Computed values

MGGAC gives AlIn4N4Sb (R3m) (remark: doubtful) an electronic DOS in a window of about ±0.2 eV centered on the Fermi energy of 0.156 states/eV per atom.